When an O vacancy near the interface of monoclinic ZrO2(001) on amorphous SiO2 (5.9 Å into the monoclinic ZrO2 from interface 2, at a site bonded to 3 Zr) is calculated with hybrid DFT (HSE06) (remark: one site in one model; this method missed its lab check), the optical charge-transition level (-1 → -2) above E<sub>V</sub> of m-ZrO<sub>2</sub> is 5.70 eV, the reorganisation energy released in charge state -2 after vertical charge transition from -1 is 0.50 eV, the optical charge-transition level (-2 → -1) above E<sub>V</sub> of m-ZrO<sub>2</sub> is 4.53 eV, the reorganisation energy released in charge state -1 after vertical charge transition from -2 is 0.68 eV and the mass-weighted displacement ΔQ between charge states -1 and -2 is 2.0 amu^½ Å.